Q: What does PBEsol ΔSCF on r2SCAN+rVV10 geometries give for a surface O atom (bonded to 2 H and Hf; donating an H bond to Br; 0.4 Å above the adsorbate-free surface's top heavy atom) beside reacted HBr (split into Br (on Hf) and H (on O)) on hydroxylated monoclinic HfO2 (-111) facet with 2.3 terminal OH and 2.3 μ-OH groups per nm² (coverage 0.76 per nm²) (remark: its lab check passed, but had no case like this; other products may be lower)?
A: The O 1s core ionization energy (relative to the vacuum level of the surface with no adsorbate, calibrated using one experimental peak) is 538.48 eV and the O 1s CLS relative to the substrate component is 3.13 eV.

Q: What does r2SCAN ΔSCF on r2SCAN+rVV10 geometries give for a surface O atom (bonded to Si, and to Hf of the adsorbate; 0.3 Å below the adsorbate-free surface's top heavy atom) beside the adsorbed product of the step O-H* + HfBr4 → O-HfBr3* + HBr on low-cristobalite SiO2 (101) facet terminated by single silanols at 4.9/nm² (coverage 0.61 per nm²) (remark: its lab check passed, but had no case like this; the product may have lower forms)?
A: The O 1s core ionization energy (relative to the vacuum level of the surface with no adsorbate, calibrated using one experimental peak) is 537.22 eV, the O 1s CLS relative to the substrate component is -0.75 eV, the O 1s core-level shift excluding final-state screening, relative to the same line of the substrate is 0.00 eV and the final-state contribution to the O 1s core-level shift relative to the substrate peak is -0.75 eV.

Task: estimate the PBEsol ΔSCF on r2SCAN+rVV10 geometries result for a surface O atom (bonded to H and 2 Al, and to Al of the adsorbate; donating 2 H bonds to O; level with the adsorbate-free surface's top heavy atom) beside intact adsorbed AlMe on hydroxylated α-Al2O3 (0001) facet with bridge-bonded OH at a surface concentration of 15.3/nm² (coverage 0.73 per nm²) (remark: its lab check passed, but had no case like this; at best metastable, as a reacted form is lower; a bond of the surface opens).
Answer: O 1s core ionization energy (relative to the vacuum level of the surface with no adsorbate, calibrated using one experimental peak) 535.70 eV and O 1s CLS relative to the substrate component 1.36 eV

Q: What does r2SCAN ΔSCF on r2SCAN+rVV10 geometries give for an O atom (bonded to H and C; donating an H bond to O) of intact adsorbed HCOOH on O-precovered Ru(0001) (0.25 ML, hcp sites, 2×2) (coverage 0.99 per nm²)?
A: The binding energy E_b of the oxygen 1s level with respect to the Fermi energy after calibration to one experimental line is 533.28 eV.